DFT results

Formula & Symmetry & Case & Method & Remark & Energy relative to the ferromagnetic start [meV per Fe atom] \\
\hline
α-FeSO4 & Cmcm & spins alternating (110) planes & revPBE & doubtful: it includes the strain energy of another functional's geometry & -10.31 \\
hexagonal Zr$_2$Fe$_3$Ge & P6$_3$/mmc & opposite spins on successive (0001) layers & DFT (PBEsol) & doubtful: it includes the strain energy of another functional's geometry & 9.69 \\
LaFeO3 & R-3c & spins alternating (0001) planes & DFT (PBE) & doubtful: it includes the strain energy of another functional's geometry & -260.5 \\
tetragonal Sr$_2$FeO$_3$Cl & P4/nmm & opposite spins on successive (100) layers & DFT (r2SCAN) & doubtful: it includes the strain energy of another functional's geometry & -4.41 \\
rhombohedral Fe$_2$Pt$_3$ & R$\bar{3}$m & nonmagnetic calculation & r²SCAN+rVV10 & doubtful: it includes the strain energy of another functional's geometry & 964.4 \\
hexagonal FeNbAs$_2$Cl$_2$ & P$\bar{6}$m2 & nonmagnetic calculation & DFT (PBE) & doubtful: it includes the strain energy of another functional's geometry & -1.06 \\
monoclinic Th$_2$FeS$_5$ & C2/c & nonmagnetic calculation & rSCAN & doubtful: it includes the strain energy of another functional's geometry & 1084 \\
cubic Fe$_3$GaB & Pm$\bar{3}$m & nonmagnetic calculation & DFT (PBE) & - & 228.6 \\
hexagonal iron germanide & - & opposite spins on successive (0001) layers & WC & doubtful: it includes the strain energy of another functional's geometry & -10.40 \\
cubic perovskite strontium ferrate(IV) & Pm$\bar{3}$m & opposite spins on successive (111) layers & DFT (PBEsol) & doubtful & 291.2 \\
tetragonal Li$_2$Fe$_2$PAs & P4mm & opposite spins on successive (001) layers & DFT (PBEsol) & doubtful: it includes the strain energy of another functional's geometry & -1.06 \\
γ′-Fe$_4$C & Pm$\bar{3}$m & nonmagnetic calculation & revPBE & doubtful: it includes the strain energy of another functional's geometry & 337.6 \\